DFT results

Task: estimate the r2SCAN+rVV10 result for the reaction C2F3O2* + H* → CF3COOH at a full inhibitor layer of CF3COOH (bound by CF3COOH + OH* → C2O2F3* + H2O; 3.4 per nm²) on amorphous SiO2 with 4.1 OH per nm² (1.45 nm² cell) (remark: one patch of a glass that a learned potential made; the slab has a lower form).
Answer: transition-state Bader charge of the reacting Si atom 3.36 e and transition-state Bader charge of the reacting H atom 0.65 e